Computed values

LuGaAl2O6 [R3] by RPBE (remark: doubtful: it includes the strain energy of another functional's geometry) → E_form -2.61 eV atom⁻¹
ZrF4 [Ccce], at 6 gigapascals by HSE06@PBE → theoretical smallest direct gap 8.413 eV
Zr2TiPtSi4 [Pm], (001)-plane biaxial strain: -3% by r2SCAN → lattice parameter along the a axis 4.885 Å, lattice constant b 3.605 Å, cell parameter along the c axis 7.465 Å, mass per unit volume 6.792 g/cc, mean distance to the closest neighbouring atom 2.460 Å, minimum distance from Ti to its nearest neighbors 2.646 Å
Zn4SeTe3 [P3m1] by PBEsol → θ_D from the mean sound velocity 231.0 K
Fe2PtBC [Cmcm] by PBE → lattice parameter along the a axis 2.761 Å, lattice constant b 11.44 Å, cell parameter along the c axis 12.50 Å
SiGe [P-6m2], under uniaxial strain of -2% in the [11-20] direction by PET-OMat-S (machine-learned potential) → lowest ω_opt(Γ) (< 0 if imaginary) 72.19 cm-1
HfVN2 [P-6m2], constrained to the HfTaN2 lattice by TPSS → density of states N(E) averaged over approximately E_F ± 0.2 eV 0.483 states/eV per atom, average v_F 2.878 10⁵ m/s
hcp Ru by PBEsol → mass per unit volume 12.61 g/cc, mean distance to the closest neighbouring atom 2.632 Å, lattice parameter along the a axis 2.689 Å, cell parameter along the c axis 4.250 Å, average of the 12 shortest interatomic distances from the Ru site 2.661 Å [observed: density 12.2 g/cm³ (at STP), a = 2.705, c = 4.281 Å (hcp (A3), 293 K)]